First-principles data

formula & symmetry & system & method & remark & result \\
\hline
Mg$_{3}$ZnO$_{4}$ & No. 65 & at 6 GPa & DD-r2SCANH & - & computed smallest direct gap 7.211 eV \\
CdHg3ZnS5 & R3m & at 0.5 GPa & DFT (r2SCAN) & - & lattice constant a 4.081 Å; lattice constant c 50.65 Å; density 6.409 g/cm³; mean distance to the nearest neighbour 2.477 Å; shortest distance from Cd to its first shell of neighbours 2.520 Å; longest distance from Cd to its first shell of neighbours 2.523 Å \\
NiIr$_{3}$ & No. 221 & - & DFT (PBEsol) & without LO-TO splitting & highest zone-center phonon 210 cm⁻¹ \\
In$_{2}$AlP$_{2}$As & No. 119 & at 3 GPa & DFT (r2SCAN) & without LO-TO splitting & highest zone-center phonon 421 cm⁻¹ \\